Computed values

Q: What does r2SCAN give for TiZn13 in C2/m?
A: The interband contribution to ε2 at 3 eV is 20 and the interband contribution to ε2 at 5 eV is 3.8.

Task: estimate the r2SCAN result for FeCuZn2 in R-3m.
Answer: interband contribution to ε2 at 0.5 eV 79, interband contribution to ε2 at 0.75 eV 59, interband contribution to ε2 at 1 eV 70, interband contribution to ε2 at 1.25 eV 45, interband contribution to ε2 at 1.5 eV 30 and interband contribution to ε2 at 2 eV 15

Task: estimate the r2SCAN result for La3InB in Pm-3m.
Answer: interband contribution to ε2 at 3 eV 9.5 and interband contribution to ε2 at 5 eV 4.6

Q: What does r2SCAN give for MgPdZn3 in P21/m?
A: The interband contribution to ε2 at 3 eV is 12 and the interband contribution to ε2 at 5 eV is 4.0.

Task: estimate the r2SCAN result for GaTaSe2 in P-6m2.
Answer: interband contribution to ε2 at 3 eV 8.8 and interband contribution to ε2 at 5 eV 10

Q: What does r2SCAN give for TaRu3Al2 in P4/mmm?
A: The interband contribution to ε2 at 3 eV is 20 and the interband contribution to ε2 at 5 eV is 12.

Q: What does r2SCAN give for antiperovskite Sc3InN?
A: The interband contribution to ε2 at 3 eV is 13 and the interband contribution to ε2 at 5 eV is 6.6.

Q: What does r2SCAN give for VMnFe6 in Pm-3?
A: The interband contribution to ε2 at 0.5 eV is 44, the interband contribution to ε2 at 0.75 eV is 36, the interband contribution to ε2 at 1 eV is 37, the interband contribution to ε2 at 1.25 eV is 37, the interband contribution to ε2 at 1.5 eV is 43 and the interband contribution to ε2 at 2 eV is 30.

Task: estimate the r2SCAN result for SrSn2 in Fd-3m.
Answer: interband contribution to ε2 at 0.5 eV 154, interband contribution to ε2 at 0.75 eV 39, interband contribution to ε2 at 1 eV 16, interband contribution to ε2 at 1.25 eV 8.8, interband contribution to ε2 at 1.5 eV 7.4 and interband contribution to ε2 at 2 eV 6.6

Q: What does r2SCAN give for Sc6Rh5Sn in Immm?
A: The interband contribution to ε2 at 3 eV is 9.0 and the interband contribution to ε2 at 5 eV is 11.

Q: What does r2SCAN give for NiPdPt in Cmcm?
A: The interband contribution to ε2 at 0.5 eV is 94, the interband contribution to ε2 at 0.75 eV is 72, the interband contribution to ε2 at 1 eV is 57, the interband contribution to ε2 at 1.25 eV is 48, the interband contribution to ε2 at 1.5 eV is 38 and the interband contribution to ε2 at 2 eV is 22.

Q: What does r2SCAN give for Y2Sc3 in R-3m?
A: The interband contribution to ε2 at 0.5 eV is 49, the interband contribution to ε2 at 0.75 eV is 32, the interband contribution to ε2 at 1 eV is 28, the interband contribution to ε2 at 1.25 eV is 23, the interband contribution to ε2 at 1.5 eV is 19 and the interband contribution to ε2 at 2 eV is 14.

Q: What does r2SCAN give for TiPdCuAu in I-4m2?
A: The interband contribution to ε2 at 3 eV is 21 and the interband contribution to ε2 at 5 eV is 6.1.

Q: What does r2SCAN give for SrNi4Al8 in I4/mmm?
A: The interband contribution to ε2 at 0.5 eV is 69, the interband contribution to ε2 at 0.75 eV is 47, the interband contribution to ε2 at 1 eV is 38, the interband contribution to ε2 at 1.25 eV is 36, the interband contribution to ε2 at 1.5 eV is 19 and the interband contribution to ε2 at 2 eV is 14.

Task: estimate the r2SCAN result for Mg8NiRh2 in C2/m.
Answer: interband contribution to ε2 at 0.5 eV 52, interband contribution to ε2 at 0.75 eV 53, interband contribution to ε2 at 1 eV 37, interband contribution to ε2 at 1.25 eV 23, interband contribution to ε2 at 1.5 eV 20 and interband contribution to ε2 at 2 eV 16

Q: What does r2SCAN give for MgFeCoP2 in I-4m2?
A: The interband contribution to ε2 at 0.5 eV is 12, the interband contribution to ε2 at 0.75 eV is 26, the interband contribution to ε2 at 1 eV is 33, the interband contribution to ε2 at 1.25 eV is 21, the interband contribution to ε2 at 1.5 eV is 19 and the interband contribution to ε2 at 2 eV is 17.

Task: estimate the r2SCAN result for Sc3Ga in Immm.
Answer: interband contribution to ε2 at 0.5 eV 43, interband contribution to ε2 at 0.75 eV 41, interband contribution to ε2 at 1 eV 32, interband contribution to ε2 at 1.25 eV 22, interband contribution to ε2 at 1.5 eV 19 and interband contribution to ε2 at 2 eV 18

Task: estimate the r2SCAN result for CrAs in P6_3/mmc.
Answer: interband contribution to ε2 at 0.5 eV 22, interband contribution to ε2 at 0.75 eV 34, interband contribution to ε2 at 1 eV 19, interband contribution to ε2 at 1.25 eV 14, interband contribution to ε2 at 1.5 eV 11 and interband contribution to ε2 at 2 eV 12

Q: What does r2SCAN give for Ir in P6_3/mmc?
A: The interband contribution to ε2 at 0.5 eV is 94, the interband contribution to ε2 at 0.75 eV is 56, the interband contribution to ε2 at 1 eV is 47, the interband contribution to ε2 at 1.25 eV is 55, the interband contribution to ε2 at 1.5 eV is 59 and the interband contribution to ε2 at 2 eV is 37.

Q: What does r2SCAN give for Ca2Ga3 in Fdd2?
A: The interband contribution to ε2 at 0.5 eV is 64, the interband contribution to ε2 at 0.75 eV is 40, the interband contribution to ε2 at 1 eV is 36, the interband contribution to ε2 at 1.25 eV is 35, the interband contribution to ε2 at 1.5 eV is 34 and the interband contribution to ε2 at 2 eV is 23.

Task: estimate the r2SCAN result for Mg4PdGa2 in Cmmm.
Answer: interband contribution to ε2 at 3 eV 11 and interband contribution to ε2 at 5 eV 4.4

Q: What does r2SCAN give for MoRuRhIr in Pmmm?
A: The interband contribution to ε2 at 3 eV is 30 and the interband contribution to ε2 at 5 eV is 7.7.

Task: estimate the r2SCAN result for Mg4GaGe3 in Pmm2.
Answer: interband contribution to ε2 at 3 eV 37 and interband contribution to ε2 at 5 eV 6.5

Task: estimate the r2SCAN result for Ca6Ag2Ga in Fmmm.
Answer: interband contribution to ε2 at 3 eV 2.9 and interband contribution to ε2 at 5 eV 3.7

Task: estimate the r2SCAN result for Ca3Ni2Sn7 in Cmmm.
Answer: interband contribution to ε2 at 0.5 eV 75, interband contribution to ε2 at 0.75 eV 36, interband contribution to ε2 at 1 eV 33, interband contribution to ε2 at 1.25 eV 26, interband contribution to ε2 at 1.5 eV 22 and interband contribution to ε2 at 2 eV 15

Task: estimate the r2SCAN result for Sc2ZrCu4Si4 in Immm.
Answer: interband contribution to ε2 at 0.5 eV 34, interband contribution to ε2 at 0.75 eV 25, interband contribution to ε2 at 1 eV 23, interband contribution to ε2 at 1.25 eV 24, interband contribution to ε2 at 1.5 eV 19 and interband contribution to ε2 at 2 eV 20

Task: estimate the r2SCAN result for La7Co2In3 in Cmmm.
Answer: interband contribution to ε2 at 0.5 eV 66, interband contribution to ε2 at 0.75 eV 51, interband contribution to ε2 at 1 eV 49, interband contribution to ε2 at 1.25 eV 34, interband contribution to ε2 at 1.5 eV 25 and interband contribution to ε2 at 2 eV 18

Q: What does r2SCAN give for Sc4MoSi3 in I4/mcm?
A: The interband contribution to ε2 at 3 eV is 16 and the interband contribution to ε2 at 5 eV is 8.2.

Task: estimate the r2SCAN result for ZrFe4In in F-43m.
Answer: interband contribution to ε2 at 0.5 eV 112, interband contribution to ε2 at 0.75 eV 75, interband contribution to ε2 at 1 eV 34, interband contribution to ε2 at 1.25 eV 28, interband contribution to ε2 at 1.5 eV 23 and interband contribution to ε2 at 2 eV 28

Q: What does r2SCAN give for Re3Tc in P63/mmc?
A: The interband contribution to ε2 at 3 eV is 29 and the interband contribution to ε2 at 5 eV is 18.

Task: estimate the r2SCAN result for CaRh2As2 in P4/nmm.
Answer: interband contribution to ε2 at 0.5 eV 65, interband contribution to ε2 at 0.75 eV 48, interband contribution to ε2 at 1 eV 30, interband contribution to ε2 at 1.25 eV 24, interband contribution to ε2 at 1.5 eV 25 and interband contribution to ε2 at 2 eV 11

Task: estimate the r2SCAN result for ScIn7 in Fm-3m.
Answer: interband contribution to ε2 at 0.5 eV 202, interband contribution to ε2 at 0.75 eV 103, interband contribution to ε2 at 1 eV 63, interband contribution to ε2 at 1.25 eV 46, interband contribution to ε2 at 1.5 eV 35 and interband contribution to ε2 at 2 eV 23